DFT results

We ran HSE06 on a H–Al defect pair (H_i–Al_Si) in low quartz (SiO2) (ground-state structure at each charge state q) (remark: the supercell may bias an open shell's anisotropy; not checked against measurements) and found that its lowest eigenvalue of the elastic dipole tensor in charge state +1, with the Fermi level at the VBM (positive for lattice expansion) is -2.1 eV, its intermediate principal value of the force dipole tensor (elastic dipole, positive for dilation of the crystal) in the +1 charge state, EF at the valence band top is 3.5 eV and its P_max(q = +1, EF = E_VBM), largest eigenvalue of the elastic dipole tensor (positive = expansion) is 6.3 eV.
When Ag on Zn's site in wurtzite ZnO (P63mc) (in its lowest form at each charge) is calculated with HSE06 (remark: not checked against measurements), the lowest eigenvalue of the elastic dipole tensor in charge state 0 (positive for lattice expansion) is 4.4 eV, the intermediate eigenvalue of the elastic dipole tensor in charge state 0 (positive for lattice expansion) is 7.5 eV and the elastic dipole tensor, max. principal value (q = 0, > 0 for expansion) is 7.5 eV.
When Ca on Ga's site next to Li on Ga's site in β-Ga2O3 (C2/m) (in its lowest form at each charge) is calculated with DD-r²SCAN (remark: the supercell may bias an open shell's anisotropy; not checked against measurements), the lowest eigenvalue of the elastic dipole tensor in charge state 0 (positive for lattice expansion) is 7.7 eV, the intermediate eigenvalue of the elastic dipole tensor in charge state 0 (positive for lattice expansion) is 18.2 eV and the elastic dipole tensor, max. principal value (q = 0, > 0 for expansion) is 21.3 eV.
When a Be–Al defect pair (Be_Si–Al_Si) in 4H-SiC (ground-state structure at each charge state q) is calculated with DD-r²SCAN (remark: the pair may not be bound; not checked against measurements), the lowest eigenvalue of the elastic dipole tensor in charge state -2, with the Fermi level at the VBM (positive for lattice expansion) is 2.1 eV, the intermediate principal value of the force dipole tensor (elastic dipole, positive for dilation of the crystal) in the -2 charge state, EF at the valence band top is 4.4 eV and the P_max(q = -2, EF = E_VBM), largest eigenvalue of the elastic dipole tensor (positive = expansion) is 10.7 eV.